Simulation summary

| compound | case | method | length of the new Hf-H bond in the product [Å] |
|---|---|---|---|
| α-cristobalite SiO2(101) with 4.9 single Si-OH groups per nm² | reaction O-Hf(MeCp)2(OMe)* → O-HfH(MeCp)2* + H2C=O (β-hydride elimination; following O-H* + Hf(MeCp)2Me(OMe) → O-Hf(MeCp)2(OMe)* + CH4; the grafted Hf is bonded to one O of the surface), 1.63 nm² cell | r²SCAN+rVV10 | 1.87 |